Simulation summary

The (10-10) surface of wurtzite AlAs (space group P63mc) (10.4 Å film) was studied in PBE (remark: doubtful: it includes the strain energy of another functional's geometry), where its surface energy equals 0.67 J/m².
Within rev-vdW-DF2, the (001) surface of WMo2 (space group Fmmm) (13.4 Å film) is found to have a work function Φ of 4.72 eV.
Within LDA, a (100)-oriented surface of tetragonal Ti4CN (space group I-4m2) (thickness t = 8.3 Å) is found to have a density of states N(E) averaged over approximately EF ± 0.2 eV of 0.562 states/eV per atom.
Within PBEsol, a neutral Pt-on-Fe antisite (site 3 of 6) in Fe9CoPt2 (space group P2/m) (24-atom cell, from the pure elements) is found to have a defect formation energy of -0.02 eV.
A (110)-oriented surface of tetragonal ordered Sn0.5Ge0.5O2 (space group I4_1md) (thickness t = 9.4 Å) was studied in HSE06@PBE, where its theoretical band gap equals 3.06 eV.
rhombohedral GeTe was studied in PBE, where its theoretical band gap equals 0.38 eV. Experiment gives it an optical gap of 0.5 eV.
Within PBE+D4, a (11-20)-oriented surface of trigonal In2GaAs2Sb (space group P3m1) (thickness t = 8.6 Å) is found to have an electron affinity χ of 3.91 eV.
Within PBEsol, a (100)-oriented surface of monoclinic Ga3As2Sb (space group C2) (thickness t = 6.2 Å) is found to have a mean nearest-neighbor separation of 2.481 angstrom, a distance between the top and bottom atomic planes of the slab of 4.837 angstrom and a shortest interatomic contact of 2.430 angstrom.
Within rev-vdW-DF2, rhombohedral ordered Sr0.5Ca0.5Br1.5Cl0.5 (space group R3m) is found to have a formation energy per atom of -2.41 eV/atom.
Within r2SCAN, a 2D form of ZnCo3Br8 is found to have an electron affinity χ of 5.25 eV.
Within PBEsol, Mg on the Li site in tetragonal Li6CoCl8 (space group I4/mmm) (on 1 of 12 sublattice sites) (remark: doubtful) is found to have an energy of substitution of -0.39 eV.
Sn3Se2Te (space group Immm) was studied in r2SCAN, where its formation energy per atom equals -0.34 eV/atom.
A (010)-oriented surface of orthorhombic CoFe (space group Imma) (thickness t = 5.9 Å) was studied in PBE, where its density of states N(E) averaged over approximately EF ± 0.2 eV equals 0.794 states/eV per atom, its electron spin polarization in an energy window around EF equals -58.78 % and its maximum local spin moment equals 2.674 Bohr magnetons.
Within PET-MAD-S 1.6 (machine-learned potential), the (0001) surface of ScZn3 (space group P63/mmc) (8.8 Å film) is found to have a surface energy of 1.31 J/m².
cubic SrTiO3 (space group Pm-3m) was studied in PBEsol, where its compression modulus equals 186 GPa. In experiments on SrTiO3 (Pm-3m), the bulk modulus is 183 GPa (cubic, polycrystal, 293 K, isotropic average from single-crystal data).
O substituting for N (site 2 of 4) in α-Si3N4 (space group P31c) (1 in 16) was studied in MACE-MPA-0 (machine-learned potential), where its energy of substitution equals -1.60 eV.